Calculated properties

When the O interstitial at SiO2/4H-SiC interfaces on the two polar faces (0.6 Å into the amorphous SiO2 from interface 2, the C face, (000-1), of 4H-SiC against SiO2, bonded to 1 C + 2 Si at charge +2, bonded to 2 Si at charge -2) is calculated with HISS (remark: one site in one model; the same calculation in HSE06 missed its lab check), the effective correlation energy U for defect charge q = 0 is 4.34 eV and the effective correlation energy U for defect charge q = -1 is -0.29 eV.